DFT results

Compound  Space group  Method  Remark  Result
Sn₃Ti₂S₇Se₃  P3m1, no. 156  rVV10  without LO-TO splitting  highest phonon wavenumber at q = 0 (without LO–TO splitting) 341 cm-1
Lu2Pt2Al  C2/m  r2SCAN+SOC  -  mean atomic volume 20 Å³/atom